Computed values

NiAgAsBr (space group R3m), pressurized to 4.5 GPa
functional: PBE+SOC
calculated bandgap: 0.00 eV